Relaxed structures from a DFT study of Cl substituting for Si at the coincidence interface of tetragonal MoSi2(110) with O-terminated α-quartz SiO2(0001)

They can include metastable forms and reference structures, such as a clean host or a free molecule. Learned potentials proposed many of the starting structures, and made any amorphous part.

A periodic cell (ClMo47O84Si128), relaxed in r2SCAN with the first 48 atoms held:
260
Lattice="13.5521 0 0 6.7438 11.755 0 -0.2335 0.089 22.9267" pbc="T T T"
Si 16.516 5.208 0.252
Si 14.206 8.975 0.281
Si 16.353 10.419 0.336
Si 7.395 2.476 0.444
Si 11.933 5.32 0.374
Si 7.378 5.059 0.493
Si 9.69 6.48 0.521
Si 7.354 10.395 0.459
Si 11.919 10.469 0.474
Mo 9.691 11.632 0.635
Si 2.939 2.711 0.666
Mo 9.672 3.852 0.741
Mo 14.16 3.919 0.703
Mo 7.372 7.801 0.739
Mo 16.52 7.82 0.676
Mo 18.681 11.581 0.721
Si 5.207 1.284 0.845
Mo 5.17 3.839 0.82
Si 14.221 6.475 0.783
Mo 11.906 7.844 0.814
Mo 14.148 11.671 0.774
Si 9.551 1.259 0.918
Si 5.196 6.381 0.853
Si 9.777 9.135 0.862
Si 18.684 9.075 0.961
Si 13.561 1.619 1.105
Si 11.735 5.017 20.385
Si 16.52 6.663 20.63
Si 7.005 3.799 20.745
Si 12.997 10.16 20.708
Si 10.858 0.272 20.845
Si 2.146 1.629 20.866
O 11.549 3.495 20.899
Si 7.978 8.313 20.953
O 2.802 5.294 21.49
O 13.618 8.91 21.526
O 2.365 0.235 21.636
O 16.378 7.924 21.607
O 7.434 2.557 21.688
O 6.739 5.064 21.739
O 11.591 6.006 21.662
O 17.234 10.795 21.851
O 12.468 11.173 21.883
O 11.331 1.356 22
O 8.478 7.139 22.009
O 7.2 9.367 21.969
O 1.94 2.75 22.056
Si 11.523 3.014 22.494
Mo 1.797 1.88 2.892
Si 8.573 3.2 2.912
Si 13.047 3.299 2.93
Si 6.299 4.476 2.94
Si 10.805 4.496 2.86
Si 15.311 4.522 2.906
Mo 8.553 5.823 2.94
Si 10.818 7.126 2.942
Si 15.355 7.142 2.919
Si 8.514 8.408 2.942
Si 13.058 8.45 2.918
Si 8.55 11.035 2.898
Si 13.069 11.017 2.907
Si 17.552 11.031 2.895
Si 8.535 0.548 3.01
Si 4.029 0.56 2.952
Mo 6.288 1.886 3.015
Mo 10.834 1.866 2.989
Si 4.048 3.225 2.972
Mo 4.037 5.826 3.008
Mo 13.07 5.835 2.956
Si 6.311 7.112 2.981
Si 17.538 8.416 3.021
Mo 6.298 9.726 3.018
Mo 10.784 9.741 3.023
Mo 15.326 9.724 3.002
Si 13.078 0.476 3.081
Si 5.183 1.239 5.209
Si 9.717 1.247 5.215
Si 2.896 2.538 5.213
Si 7.432 2.543 5.232
Si 11.945 2.547 5.23
Mo 5.163 3.847 5.238
Mo 9.69 3.849 5.21
Mo 14.202 3.838 5.19
Si 2.901 5.154 5.235
Si 7.439 5.156 5.205
Si 11.943 5.157 5.207
Si 9.66 6.444 5.184
Si 5.147 6.45 5.218
Si 14.18 6.458 5.176
Mo 7.418 7.755 5.241
Mo 11.929 7.763 5.215
Mo 16.45 7.758 5.236
Si 5.166 9.076 5.237
Si 9.674 9.075 5.217
Si 14.201 9.083 5.193
Si 11.925 10.374 5.235
Si 16.435 10.368 5.215
Mo 9.652 11.696 5.216
Mo 14.18 11.687 5.232
Mo 18.698 11.684 5.247
Si 0.672 1.248 5.263
Si 7.41 10.358 5.268
Si 15.328 7.118 7.442
Si 4.007 0.575 7.451
Si 8.578 0.591 7.471
Si 13.049 0.572 7.5
Mo 1.763 1.868 7.463
Mo 6.311 1.887 7.475
Mo 10.812 1.908 7.481
Si 8.575 3.197 7.525
Si 6.287 4.489 7.497
Si 10.803 4.469 7.501
Si 15.324 4.451 7.506
Mo 4.023 5.798 7.478
Mo 8.547 5.788 7.493
Mo 13.079 5.799 7.45
Si 6.28 7.108 7.515
Si 10.805 7.104 7.458
Si 8.526 8.397 7.51
Si 13.062 8.415 7.474
Si 17.607 8.441 7.511
Mo 6.274 9.698 7.481
Mo 10.79 9.711 7.476
Mo 15.313 9.733 7.464
Si 8.517 11.017 7.524
Si 13.049 11.029 7.5
Si 17.584 11.025 7.534
Si 4.037 3.188 7.554
Si 13.068 3.174 7.593
Si 5.11 1.227 9.603
Si 11.97 5.103 9.644
Si 14.131 1.272 9.676
Mo 5.159 3.817 9.699
Mo 14.221 3.819 9.729
Si 2.912 5.177 9.721
Si 9.692 6.447 9.712
Si 14.219 6.457 9.68
Mo 11.982 7.712 9.668
Mo 16.476 7.828 9.652
Si 9.708 9.045 9.744
Si 14.215 9.113 9.739
Mo 18.689 11.619 9.707
Mo 9.602 11.657 9.701
Mo 14.143 11.695 9.676
Si 9.804 1.243 9.759
Si 7.377 2.512 9.756
Mo 9.724 3.85 9.801
Si 7.445 5.093 9.752
Si 5.096 6.415 9.771
Mo 7.393 7.71 9.76
Si 7.32 10.289 9.778
Si 11.866 10.361 9.769
Si 16.419 10.414 9.757
Si 2.989 2.524 10.356
Mo 5.072 9.034 10.475
Mo 11.964 2.576 10.822
O 3.929 3.014 11.808
Si 6.872 0.425 11.941
O 10.036 3.728 11.92
Si 8.874 11.51 11.938
Si 7.571 6.747 11.988
Si 12.081 7.883 12.035
Cl 13.655 4.048 12.094
Si 16.299 8.132 12.127
O 18.024 8.47 12.54
O 0.671 0.049 12.57
O 5.547 1.071 12.643
O 12.168 1.684 12.605
O 8.758 5.916 12.727
O 15.548 6.794 12.844
O 10.79 8.499 12.786
O 15.684 9.426 12.952
Si 4.64 2.34 13.136
O 6.328 6.642 13.075
O 7.881 0.134 13.172
Si 9.49 4.524 13.218
O 13.172 7.755 13.249
O 9.659 10.861 13.179
Si 13.275 0.972 13.524
Si 5.416 7.819 13.731
O 5.673 3.348 13.894
Si 14.308 6.798 13.943
Si 10.325 9.584 13.877
Si 15.345 10.655 13.942
O 3.464 1.819 14.126
O 8.342 3.71 14.089
O 10.755 4.963 14.153
O 14.351 1.859 14.392
O 6.469 8.886 14.363
O 13.399 5.551 14.523
O 11.605 10.148 14.649
O 16.656 11.246 14.649
O 19.249 11.786 14.597
O 9.189 8.829 14.716
O 4.324 7.294 14.779
Si 6.941 3.546 14.919
O 14.277 10.138 15.031
Si 2.216 1.818 15.181
Si 11.941 5.231 15.228
O 15.126 7.328 15.239
Si 7.732 8.76 15.398
Si 17.927 11.738 15.512
Si 12.819 10.231 15.704
O 6.664 4.864 15.829
Si 16.634 7.148 15.817
O 6.994 2.267 15.93
O 2.304 0.493 16.14
O 10.921 1.456 16.143
O 2.342 3.159 16.063
O 11.543 6.562 16.091
O 7.634 7.306 16.051
O 12.027 3.918 16.193
O 3.249 5.659 16.396
O 7.692 9.948 16.471
O 12.681 11.637 16.469
O 12.664 8.973 16.674
O 18.169 10.631 16.67
Si 7.208 5.989 16.857
O 16.754 8.339 16.881
Si 6.575 1.221 17.101
Si 11.37 2.709 17.073
Si 2.628 4.35 17.107
Si 12.005 7.616 17.237
Si 8.463 11.162 17.208
O 8.539 5.444 17.591
Si 17.439 9.575 17.651
O 10.036 3.259 17.826
O 14.773 4.78 17.773
O 7.931 0.804 17.909
O 6.028 6.438 17.876
O 0.566 0.082 18.101
O 5.42 1.82 18.067
O 13.187 6.944 18.086
O 10.71 8.087 18.107
O 9.679 10.557 18.121
O 12.464 2.164 18.151
O 3.712 3.85 18.191
O 16.262 10.383 18.418
Si 9.338 4.493 18.62
O 5.014 8.891 18.597
Si 14.167 5.884 18.789
Si 13.234 1.043 19.037
Si 4.537 2.765 19.05
Si 10.333 9.37 19.038
Si 15.323 11.563 19.011
Si 5.565 7.433 19.076
O 10.559 5.327 19.306
O 15.384 6.68 19.471
O 8.236 4.013 19.706
O 12.131 0.135 19.848
O 13.237 5.087 19.828
O 11.703 9.817 19.779
O 14.107 10.89 19.812
O 3.445 1.938 19.93
O 4.426 6.677 19.912
O 9.543 0.677 20.001
O 5.601 3.524 19.996
O 6.898 7.706 19.951
O 0.745 1.719 20.051
O 9.221 8.934 20.148

A periodic cell (Mo47O84Si129), relaxed in r2SCAN with the first 48 atoms held:
260
Lattice="13.5521 0 0 6.7438 11.755 0 -0.2335 0.089 22.9267" pbc="T T T"
Si 16.516 5.208 0.252
Si 14.206 8.975 0.281
Si 16.353 10.419 0.336
Si 7.395 2.476 0.444
Si 11.933 5.32 0.374
Si 7.378 5.059 0.493
Si 9.69 6.48 0.521
Si 7.354 10.395 0.459
Si 11.919 10.469 0.474
Mo 9.691 11.632 0.635
Si 2.939 2.711 0.666
Mo 9.672 3.852 0.741
Mo 14.16 3.919 0.703
Mo 7.372 7.801 0.739
Mo 16.52 7.82 0.676
Mo 18.681 11.581 0.721
Si 5.207 1.284 0.845
Mo 5.17 3.839 0.82
Si 14.221 6.475 0.783
Mo 11.906 7.844 0.814
Mo 14.148 11.671 0.774
Si 9.551 1.259 0.918
Si 5.196 6.381 0.853
Si 9.777 9.135 0.862
Si 18.684 9.075 0.961
Si 13.561 1.619 1.105
Si 11.735 5.017 20.385
Si 16.52 6.663 20.63
Si 7.005 3.799 20.745
Si 12.997 10.16 20.708
Si 10.858 0.272 20.845
Si 2.146 1.629 20.866
O 11.549 3.495 20.899
Si 7.978 8.313 20.953
O 2.802 5.294 21.49
O 13.618 8.91 21.526
O 2.365 0.235 21.636
O 16.378 7.924 21.607
O 7.434 2.557 21.688
O 6.739 5.064 21.739
O 11.591 6.006 21.662
O 17.234 10.795 21.851
O 12.468 11.173 21.883
O 11.331 1.356 22
O 8.478 7.139 22.009
O 7.2 9.367 21.969
O 1.94 2.75 22.056
Si 11.523 3.014 22.494
Mo 1.792 1.88 2.896
Si 8.567 3.197 2.904
Si 13.045 3.298 2.93
Si 6.294 4.475 2.939
Si 10.801 4.496 2.861
Si 15.307 4.52 2.906
Mo 8.55 5.822 2.941
Si 10.815 7.125 2.944
Si 15.351 7.14 2.922
Si 8.511 8.407 2.943
Si 13.054 8.448 2.923
Si 8.547 11.033 2.9
Si 13.064 11.014 2.906
Si 17.548 11.028 2.895
Si 8.53 0.545 3.008
Si 4.024 0.558 2.952
Mo 6.283 1.883 3.012
Mo 10.831 1.865 2.987
Si 4.043 3.223 2.971
Mo 4.032 5.824 3.008
Mo 13.066 5.833 2.96
Si 6.307 7.112 2.981
Si 17.534 8.415 3.021
Mo 6.295 9.724 3.019
Mo 10.78 9.737 3.028
Mo 15.32 9.721 3.004
Si 13.075 0.474 3.079
Si 5.173 1.233 5.204
Si 9.707 1.242 5.207
Si 2.887 2.535 5.213
Si 7.42 2.538 5.223
Si 11.937 2.542 5.225
Mo 5.153 3.844 5.233
Mo 9.677 3.845 5.199
Mo 14.192 3.839 5.199
Si 2.892 5.151 5.24
Si 7.426 5.154 5.197
Si 11.937 5.155 5.21
Si 5.139 6.448 5.217
Si 9.653 6.445 5.188
Si 14.172 6.456 5.181
Mo 7.411 7.754 5.242
Mo 11.925 7.754 5.231
Mo 16.444 7.757 5.238
Si 5.16 9.074 5.239
Si 9.668 9.072 5.223
Si 14.192 9.079 5.202
Si 11.918 10.368 5.239
Si 16.428 10.363 5.216
Mo 9.644 11.693 5.219
Mo 14.17 11.681 5.229
Mo 18.691 11.68 5.244
Si 0.665 1.245 5.26
Si 7.404 10.357 5.271
Si 15.325 7.119 7.435
Si 3.998 0.572 7.454
Si 8.566 0.582 7.456
Si 13.045 0.574 7.507
Mo 1.755 1.865 7.46
Mo 6.295 1.881 7.465
Mo 10.795 1.903 7.463
Si 4.022 3.181 7.546
Si 8.543 3.184 7.505
Si 15.303 4.449 7.528
Si 6.269 4.485 7.488
Si 10.759 4.457 7.453
Mo 4.013 5.795 7.475
Mo 8.531 5.784 7.485
Mo 13.066 5.796 7.484
Si 6.268 7.107 7.513
Si 10.797 7.099 7.482
Si 8.52 8.399 7.518
Si 13.051 8.405 7.515
Si 17.603 8.443 7.515
Mo 6.27 9.697 7.484
Mo 10.784 9.704 7.483
Mo 15.306 9.725 7.47
Si 8.508 11.014 7.531
Si 13.036 11.025 7.502
Si 17.579 11.03 7.531
Si 13.053 3.169 7.587
Si 5.094 1.224 9.602
Si 11.862 4.984 9.569
Si 9.761 1.244 9.72
Si 14.172 1.305 9.71
Si 7.341 2.499 9.746
Mo 5.138 3.811 9.69
Mo 14.153 3.823 9.74
Si 7.409 5.09 9.741
Si 2.929 5.163 9.722
Si 9.652 6.429 9.708
Si 14.297 6.45 9.714
Mo 11.989 7.703 9.734
Mo 16.483 7.829 9.661
Mo 18.692 11.647 9.71
Mo 9.6 11.66 9.697
Mo 14.143 11.691 9.665
Mo 9.657 3.829 9.765
Si 5.092 6.414 9.767
Mo 7.382 7.712 9.761
Si 9.719 9.041 9.762
Si 14.218 9.127 9.76
Si 7.316 10.298 9.803
Si 11.866 10.347 9.788
Si 16.427 10.41 9.75
Si 2.934 2.547 10.395
Mo 5.085 9.031 10.476
Mo 11.918 2.447 10.761
Si 13.008 5.563 11.494
O 3.929 3.008 11.822
Si 6.889 0.419 11.93
O 10.012 3.677 11.895
Si 8.909 11.468 11.945
Si 7.601 6.731 11.982
Si 12.212 7.71 12.205
Si 16.348 8.161 12.151
O 18.077 8.48 12.544
O 5.567 1.068 12.631
O 12.438 2.063 12.615
O 0.802 0.188 12.667
O 8.779 5.882 12.709
O 15.623 6.837 12.903
O 10.844 8.153 12.97
O 15.764 9.473 12.963
O 9.616 10.534 13.033
Si 4.658 2.328 13.135
O 6.369 6.642 13.082
O 7.909 0.156 13.156
Si 9.506 4.489 13.203
O 13.337 7.984 13.399
Si 13.379 1.146 13.55
Si 5.476 7.835 13.731
O 5.68 3.344 13.897
Si 10.372 9.4 13.875
Si 15.375 10.689 13.946
Si 14.368 6.864 13.998
O 3.493 1.764 14.122
O 8.353 3.696 14.091
O 10.781 4.914 14.139
O 6.545 8.91 14.328
O 12.485 0.188 14.507
O 14.405 1.996 14.49
O 13.424 5.593 14.506
O 11.63 10.148 14.544
O 16.676 11.3 14.657
O 4.396 7.313 14.793
Si 6.951 3.544 14.921
O 9.267 8.774 14.851
O 14.307 10.186 15.041
Si 2.292 1.864 15.226
Si 11.963 5.242 15.208
O 15.195 7.304 15.314
Si 7.763 8.774 15.42
Si 17.956 11.811 15.488
Si 12.814 10.242 15.643
O 6.677 4.866 15.827
Si 16.719 7.177 15.848
O 6.995 2.267 15.933
O 10.926 1.509 16.145
O 2.509 3.213 16.07
O 11.538 6.568 16.066
O 7.575 7.338 16.089
O 2.333 0.537 16.179
O 12.066 3.949 16.202
O 7.694 10.001 16.447
O 12.646 11.645 16.422
O 3.359 5.713 16.48
O 12.638 8.984 16.614
O 18.241 10.699 16.64
Si 7.195 5.994 16.869
O 16.827 8.413 16.855
Si 6.554 1.21 17.085
Si 11.388 2.75 17.079
Si 2.695 4.401 17.14
Si 12.005 7.628 17.207
Si 8.476 11.186 17.218
O 8.537 5.467 17.596
Si 17.509 9.643 17.631
O 14.801 4.811 17.737
O 10.05 3.294 17.825
O 7.9 0.787 17.907
O 6.015 6.42 17.896
O 5.398 1.821 18.049
O 13.201 6.967 18.05
O 0.575 0.099 18.11
O 10.722 8.092 18.099
O 9.679 10.558 18.127
O 12.472 2.185 18.158
O 3.716 3.887 18.269
O 16.318 10.434 18.394
Si 9.334 4.514 18.624
O 5.067 8.927 18.58
Si 14.167 5.897 18.762
Si 13.234 1.057 19.041
Si 10.337 9.367 19.036
Si 15.329 11.566 19.006
Si 4.538 2.756 19.063
Si 5.569 7.452 19.071
O 10.545 5.344 19.326
O 15.377 6.679 19.475
O 8.227 4.017 19.698
O 12.128 0.143 19.842
O 13.221 5.092 19.784
O 11.704 9.822 19.778
O 14.128 10.862 19.81
O 3.445 1.916 19.928
O 4.419 6.713 19.905
O 9.537 0.684 20.009
O 5.604 3.497 20.013
O 6.901 7.704 19.952
O 14.292 1.729 20.061
O 9.225 8.927 20.147

A periodic cell (ClMo47O84Si128), relaxed in r2SCAN with the first 48 atoms held:
260
Lattice="13.5521 0 0 6.7438 11.755 0 -0.2335 0.089 22.9267" pbc="T T T"
Si 16.516 5.208 0.252
Si 14.206 8.975 0.281
Si 16.353 10.419 0.336
Si 7.395 2.476 0.444
Si 11.933 5.32 0.374
Si 7.378 5.059 0.493
Si 9.69 6.48 0.521
Si 7.354 10.395 0.459
Si 11.919 10.469 0.474
Mo 9.691 11.632 0.635
Si 2.939 2.711 0.666
Mo 9.672 3.852 0.741
Mo 14.16 3.919 0.703
Mo 7.372 7.801 0.739
Mo 16.52 7.82 0.676
Mo 18.681 11.581 0.721
Si 5.207 1.284 0.845
Mo 5.17 3.839 0.82
Si 14.221 6.475 0.783
Mo 11.906 7.844 0.814
Mo 14.148 11.671 0.774
Si 9.551 1.259 0.918
Si 5.196 6.381 0.853
Si 9.777 9.135 0.862
Si 18.684 9.075 0.961
Si 13.561 1.619 1.105
Si 11.735 5.017 20.385
Si 16.52 6.663 20.63
Si 7.005 3.799 20.745
Si 12.997 10.16 20.708
Si 10.858 0.272 20.845
Si 2.146 1.629 20.866
O 11.549 3.495 20.899
Si 7.978 8.313 20.953
O 2.802 5.294 21.49
O 13.618 8.91 21.526
O 2.365 0.235 21.636
O 16.378 7.924 21.607
O 7.434 2.557 21.688
O 6.739 5.064 21.739
O 11.591 6.006 21.662
O 17.234 10.795 21.851
O 12.468 11.173 21.883
O 11.331 1.356 22
O 8.478 7.139 22.009
O 7.2 9.367 21.969
O 1.94 2.75 22.056
Si 11.523 3.014 22.494
Si 4.027 0.56 2.946
Mo 1.794 1.881 2.885
Si 8.572 3.2 2.913
Si 13.041 3.302 2.929
Si 6.301 4.478 2.928
Si 10.802 4.498 2.859
Si 15.305 4.525 2.896
Mo 8.553 5.824 2.934
Si 10.816 7.128 2.94
Si 15.35 7.148 2.924
Si 8.512 8.412 2.936
Si 13.058 8.453 2.92
Si 8.545 11.035 2.895
Si 13.069 11.018 2.909
Si 17.547 11.032 2.898
Si 8.533 0.551 3.013
Mo 6.288 1.887 3.009
Mo 10.831 1.867 2.991
Si 4.045 3.224 2.963
Mo 4.031 5.83 2.998
Mo 13.068 5.837 2.956
Si 6.308 7.116 2.974
Si 17.534 8.422 3.024
Mo 6.293 9.729 3.016
Mo 10.783 9.743 3.019
Mo 15.323 9.727 3.007
Si 13.066 0.473 3.077
Si 0.658 1.247 5.232
Si 5.181 1.238 5.192
Si 9.706 1.244 5.229
Si 2.886 2.538 5.193
Si 7.43 2.543 5.229
Si 11.932 2.545 5.233
Mo 5.163 3.846 5.21
Mo 9.687 3.846 5.209
Mo 14.195 3.837 5.189
Si 7.439 5.157 5.189
Si 11.936 5.16 5.209
Si 16.448 5.163 5.204
Si 9.659 6.445 5.178
Si 5.143 6.46 5.195
Si 14.174 6.467 5.182
Mo 7.415 7.76 5.224
Mo 11.925 7.761 5.21
Mo 16.443 7.766 5.238
Si 9.672 9.078 5.206
Si 14.197 9.09 5.219
Si 11.923 10.375 5.231
Si 16.433 10.374 5.222
Mo 9.641 11.704 5.206
Mo 14.171 11.696 5.233
Si 5.148 9.079 5.252
Si 7.399 10.361 5.26
Mo 18.688 11.688 5.255
Si 4.02 0.562 7.428
Mo 4.036 5.808 7.411
Si 10.802 7.1 7.446
Mo 15.276 9.732 7.436
Si 8.57 0.56 7.51
Si 13.027 0.57 7.521
Mo 1.763 1.893 7.466
Mo 6.294 1.892 7.468
Mo 10.803 1.913 7.492
Si 4.039 3.209 7.46
Si 8.572 3.187 7.508
Si 6.288 4.499 7.467
Si 10.808 4.47 7.535
Si 15.301 4.489 7.471
Mo 8.549 5.784 7.473
Mo 13.068 5.789 7.464
Si 6.282 7.127 7.466
Si 15.341 7.152 7.473
Si 8.534 8.403 7.486
Si 13.053 8.419 7.471
Mo 6.282 9.708 7.467
Mo 10.781 9.716 7.461
Si 8.504 11.017 7.493
Si 13.044 11.038 7.514
Si 13.054 3.18 7.551
Si 17.579 8.479 7.612
Si 17.557 11.015 7.597
Si 5.096 1.243 9.627
Mo 5.124 3.866 9.614
Si 2.942 5.206 9.586
Si 5.174 6.466 9.637
Si 9.761 1.152 9.749
Si 14.111 1.273 9.706
Si 2.9 2.438 9.679
Si 7.368 2.561 9.73
Si 7.452 5.096 9.721
Si 12.042 5.051 9.743
Si 9.716 6.411 9.687
Si 14.184 6.472 9.662
Mo 7.421 7.705 9.711
Mo 11.953 7.731 9.656
Mo 16.459 7.769 9.704
Si 9.72 9.025 9.732
Si 14.232 9.133 9.713
Mo 9.57 11.652 9.654
Mo 18.695 11.658 9.744
Mo 14.088 11.752 9.731
Mo 9.718 3.825 9.79
Mo 14.328 3.853 9.779
Si 7.338 10.287 9.757
Si 11.843 10.347 9.778
Mo 5.155 9.081 10.572
Mo 11.895 2.477 10.807
Si 16.169 10.339 10.768
Si 6.691 0.716 11.913
O 10.047 3.65 11.939
Si 15.624 4.149 11.909
Si 7.635 6.735 11.926
Si 8.893 11.366 11.924
Cl 16.569 6.636 11.96
Si 12.301 7.541 11.994
O 3.565 3.466 12.291
O 5.314 1.446 12.431
O 5.084 8.923 12.438
O 15.926 10.334 12.437
O 12.473 2.029 12.611
O 0.831 0.103 12.742
O 8.804 5.877 12.667
O 13.53 6.841 12.789
O 9.534 10.194 12.837
O 6.407 6.684 13.016
O 11.353 8.167 13.149
Si 9.428 4.45 13.205
O 7.606 0.586 13.254
Si 4.451 2.524 13.301
O 15.025 4.637 13.336
Si 13.337 1.047 13.57
Si 5.622 7.972 13.646
Si 15.243 11.042 13.716
Si 10.457 9.33 13.827
Si 14.284 5.958 13.931
O 8.206 3.66 13.983
O 5.525 3.405 14.116
O 3.397 1.706 14.219
O 10.585 4.839 14.28
O 12.303 0.125 14.412
O 6.751 8.843 14.418
O 14.172 10.102 14.519
O 11.492 10.367 14.506
O 14.295 1.859 14.609
O 4.44 7.473 14.621
O 15.331 6.894 14.732
O 16.401 11.523 14.711
O 9.436 8.573 14.807
O 13.158 5.357 14.887
Si 6.907 3.58 14.967
Si 2.199 1.889 15.317
Si 11.666 5.148 15.438
Si 12.825 10.239 15.43
Si 17.814 11.759 15.449
Si 7.967 8.712 15.471
Si 16.713 7.108 15.552
O 6.743 4.965 15.786
O 7.012 2.335 16.01
O 2.4 3.322 16.003
O 11.303 6.523 16.214
O 10.905 1.376 16.281
O 7.736 7.39 16.333
O 12.639 8.895 16.302
O 12.861 11.585 16.32
O 2.346 0.691 16.398
O 11.768 3.891 16.439
O 3.459 5.734 16.359
O 7.973 10.039 16.363
O 18.091 10.503 16.437
O 16.509 8.351 16.573
Si 7.296 5.969 16.922
Si 6.592 1.182 17.075
Si 2.744 4.469 17.079
Si 11.984 7.666 17.138
Si 11.278 2.597 17.257
Si 8.522 11.222 17.293
Si 17.324 9.467 17.424
O 8.626 5.298 17.537
O 14.885 4.935 17.721
O 7.923 0.778 17.917
O 5.376 1.707 18.028
O 6.122 6.279 17.992
O 13.222 7.047 17.973
O 10.763 8.233 18.046
O 9.965 3.054 18.085
O 7.241 11.711 18.132
O 12.463 2.102 18.243
O 3.776 3.853 18.154
O 4.901 8.701 18.316
O 16.244 10.329 18.287
O 9.701 10.667 18.262
Si 9.357 4.432 18.675
Si 14.166 5.977 18.734
Si 4.552 2.724 19.011
Si 5.556 7.388 19.034
Si 15.336 11.498 18.962
Si 13.236 0.963 19.081
Si 10.342 9.412 19.069
O 10.565 5.318 19.301
O 15.354 6.745 19.501
O 13.202 5.148 19.729
O 8.24 4.09 19.771
O 11.704 9.83 19.811
O 14.133 10.835 19.796
O 9.57 0.608 19.944
O 3.433 1.954 19.913
O 5.643 3.462 19.946
O 4.424 6.669 19.914
O 6.843 7.824 19.929
O 18.898 11.816 19.906
O 0.756 1.679 20.047
O 9.241 8.889 20.147
